DFT results

Within hybrid DFT (HSE06), monoclinic Ca3CeV4O12 in Pm is found to have a maximum absolute site-projected moment within V spheres of 1.01 Bohr magnetons and a maximum absolute site-projected moment within Ce spheres of 0.91 Bohr magnetons. monoclinic Na4MgH6 in Cc was studied in DFT (r2SCAN), where its calculated bandgap energy equals 3.77 eV. Within DFT (r2SCAN), hexagonal Ba5Zn5In in P-6m2 is found to have a mean Bader charge on barium atoms of 1.03 e, a mean Bader charge on zinc atoms of -0.61 e and a mean Bader charge on indium atoms of -2.10 e. Within DFT (r2SCAN), Sr3Au2Sn in P4/mmm is found to have a density of states at the Fermi level with spin-orbit coupling of 0.56 per eV per atom.